Calculated properties

compound; space group; functional; max. harvester FoM e31,f²/ε [GPa]; hydrostatic piezoelectric strain constant [pC/N]; maximum shear-mode piezoelectric charge coefficient [pC/N]; largest squared coupling factor of the thickness-shear mode [%]
ScAsO3; Pnma; a symmetry test for piezoelectricity; 0.0; 0.0; 0.0; 0.0